formula & system & functional & remark & Fermi level, counted upwards from the conduction band minimum, at which the ion takes two electrons and parts into a neutral O vacancy and a distant ion (charge +1) [eV] \\
\hline
fluorine substituting for oxygen in amorphous InGaZnO4 & per-site values, averaged & DD-PBE0 & a learned potential made the glass; not checked against measurements; some of the neutral vacancies are shallow in r2SCAN, and may ionise in a larger cell & 0.18 \\